compound & space group & system & theory & remark & result \\
\hline
BiSb & Fm-3m & - & PBE+D3 & doubtful & density of states within about 0.2 eV of the Fermi energy 0.199 states/eV per atom; energy relative to the R3m phase 51.95 meV atom⁻¹ \\
SnSiSe$_{4}$ & F-43m & - & DFT-r2SCAN & - & density of states within about 0.2 eV of the Fermi energy 1.353 states/eV per atom \\
BaPd$_{2}$P$_{2}$ & P4/mmm & at 1 gigapascals & DFT (LDA) & - & density of states within about 0.2 eV of the Fermi energy 0.341 states/eV per atom \\
SrGa$_{2}$In$_{2}$ & Imm2 & - & DFT (LDA) & - & density of states within about 0.2 eV of the Fermi energy 0.313 states/eV per atom \\
HfTiNbN$_{3}$ & Imm2 & under +1.5% shear between [010] and [100] & DFT-PBEsol & - & density of states within about 0.2 eV of the Fermi energy 0.363 states/eV per atom; strain energy 0.984 meV atom⁻¹; shearing stress 1.985 GPa \\
BaCu$_{2}$PAs & I4mm & - & DFT (LDA) & - & density of states within about 0.2 eV of the Fermi energy 0.445 states/eV per atom \\
ZrC & Fm-3m & on the lattice of TaC & DFT-PBE & - & density of states within about 0.2 eV of the Fermi energy 0.135 states/eV per atom \\
Hg$_{2}$TeS & P4/mmm & at 1 gigapascals & DFT (LDA) & - & density of states within about 0.2 eV of the Fermi energy 0.439 states/eV per atom; ⟨v$_{F}$⟩ 7.329 10⁵ m/s \\
HfN & P6$_{3}$/mmc & - & DFT-r2SCAN & - & density of states within about 0.2 eV of the Fermi energy 0.328 states/eV per atom \\
PtCoAl$_{4}$ & P4/mmm & - & DFT (LDA) & - & density of states within about 0.2 eV of the Fermi energy 0.470 states/eV per atom \\
Ba2RuNbO6 & P4/mmm & - & PW91 & - & density of states within about 0.2 eV of the Fermi energy 0.250 states/eV per atom; maximum atom-resolved spin moment 0.932 Bohr magnetons \\
Au4VO4 & I-42m & - & DFT-PBEsol & - & density of states within about 0.2 eV of the Fermi energy 0.354 states/eV per atom \\
Sc$_{2}$Ru$_{3}$Ni$_{3}$C$_{2}$ & P-4m2 & under biaxial strain of +2% in the (001) plane & DFT (LDA) & - & density of states within about 0.2 eV of the Fermi energy 0.662 states/eV per atom \\
CuSn$_{4}$ & Ccce & - & PBE+SOC & - & density of states within about 0.2 eV of the Fermi energy 0.429 states/eV per atom \\
MoRu & P-6m2 & under biaxial strain of -1.2% in the (0001) plane & DFT-PBE & - & density of states within about 0.2 eV of the Fermi energy 0.855 states/eV per atom; ⟨v$_{F}$⟩ 5.345 10⁵ m/s; strain energy 7.845 meV atom⁻¹; average of the two in-plane principal stresses (tension taken as positive) -7.540 GPa \\
Pd5CaSe & P4/mmm & - & DFT-PBEsol & - & density of states within about 0.2 eV of the Fermi energy 0.360 states/eV per atom \\
TlNbSe2Te2 & P-6m2 & - & DFT (LDA) & - & density of states within about 0.2 eV of the Fermi energy 1.134 states/eV per atom \\
Al2Ru & P-3m1 & - & DFT-PBEsol & - & density of states within about 0.2 eV of the Fermi energy 0.588 states/eV per atom; ⟨v$_{F}$⟩ 5.215 10⁵ m/s \\
GeSi$_{3}$C$_{3}$Sn & P3m1 & +1% axial strain along [1-100] at fixed cross-section & revPBE+D3(BJ) & - & density of states within about 0.2 eV of the Fermi energy 0.159 states/eV per atom \\
Ti$_{4}$Si$_{3}$Ge & Cmmm & under +1.2% shear between [010] and [001] & DFT (LDA) & - & density of states within about 0.2 eV of the Fermi energy 0.566 states/eV per atom; strain energy -0.065 meV atom⁻¹; shearing stress -0.104 GPa \\
Ba$_{2}$TiTaO$_{6}$ & P4/mmm & [001] axis strained uniaxially by +0.8% & revPBE & - & density of states within about 0.2 eV of the Fermi energy 0.254 states/eV per atom; strain energy 0.626 meV atom⁻¹; uniaxial stress (tension positive) 1.614 GPa \\
CuCdZn2O4 & Pm & - & DFT-PBEsol & - & density of states within about 0.2 eV of the Fermi energy 0.250 states/eV per atom; electron spin polarization in an energy window around E$_{F}$ -91.46 %; maximum atom-resolved spin moment 0.571 Bohr magnetons \\
Lu$_{2}$Sc$_{2}$Si$_{3}$ & P-6m2 & at 4 gigapascals & WC & - & density of states within about 0.2 eV of the Fermi energy 0.641 states/eV per atom \\
CrVO$_{3}$ & R3c & under biaxial strain of +0.5% in the (0001) plane & DFT-PBEsol & - & density of states within about 0.2 eV of the Fermi energy 0.453 states/eV per atom; electron spin polarization in an energy window around E$_{F}$ -100 %; maximum atom-resolved spin moment 1.961 Bohr magnetons; strain energy 0.362 meV atom⁻¹; average of the two in-plane principal stresses (tension taken as positive) 1.192 GPa \\
MnNiP & P-62m & under biaxial strain of +0.8% in the (10-10) plane & DFT (LDA) & - & density of states within about 0.2 eV of the Fermi energy 0.623 states/eV per atom; electron spin polarization in an energy window around E$_{F}$ -55.11 %; maximum atom-resolved spin moment 2.551 Bohr magnetons \\
TiGeSi & C2/c & +1.6% (001) biaxial strain, out-of-plane dimension fixed & DFT-PBE & - & density of states within about 0.2 eV of the Fermi energy 0.361 states/eV per atom \\
VNbSe4 & P-6m2 & - & rSCAN & - & density of states within about 0.2 eV of the Fermi energy 0.454 states/eV per atom; electron spin polarization in an energy window around E$_{F}$ 9.92 %; maximum atom-resolved spin moment 1.074 Bohr magnetons \\
Hf3WCN3 & P4mm & - & DFT (LDA) & doubtful & density of states within about 0.2 eV of the Fermi energy 0.400 states/eV per atom \\
BiNiO3 & P4mm & at 6 GPa & DFT-PBEsol & - & density of states within about 0.2 eV of the Fermi energy 0.297 states/eV per atom \\
Hf2Te2P & - & sheet, on the lattice of Ti2Te2P & DFT-r2SCAN & - & density of states within about 0.2 eV of the Fermi energy 0.362 states/eV per atom \\
LiNi & Pm-3m & - & WC & - & density of states within about 0.2 eV of the Fermi energy 0.869 states/eV per atom \\
Sr2ZrRuO6 & I4/m & - & SCAN & - & density of states within about 0.2 eV of the Fermi energy 0.738 states/eV per atom; maximum atom-resolved spin moment 0.000 Bohr magnetons \\